We ran PBEsol on rescaled r2SCAN geometries on O trapped at a vacancy in Zr (space group P63/mmc) (vacancies in equilibrium, under 1 bar of O2, if no compound forms) (remark: not checked against measurements; a site further from the vacancy may bind it more; beyond the dilute limit, so only a formal value) and found that its common logarithm of the equilibrium O-to-host atom ratio in solid solution at 100 °C is 44.2, its common logarithm of the equilibrium O-to-host atom ratio in solid solution at 400 °C is 22.8 and its common logarithm of the equilibrium O-to-host atom ratio in solid solution at 800 °C is 13.0.
When interstitial O in Ni (space group Fm-3m) (ferromagnetic, under 1 bar each of H2O and H2, if no compound forms) is calculated with PBEsol on rescaled RPBE geometries (remark: the same calculation in RPBE missed its lab check on heats of solution), the common logarithm of the equilibrium O-to-host atom ratio in solid solution at 100 °C is -41.5, the common logarithm of the equilibrium O-to-host atom ratio in solid solution at 400 °C is -23.9 and the common logarithm of the equilibrium O-to-host atom ratio in solid solution at 800 °C is -15.6.